Computed values

Sc at the Σ11 (113)[1-10] symmetric tilt grain boundary of fcc Cu, most stable site, one solute atom per 0.85 nm²
functional: r2SCAN
shortest Sc-Cu distance from the solute: 2.61 Å
Bader charge of the Sc solute: 1.54 e
Voronoi volume of the Sc solute: 13.5 Å³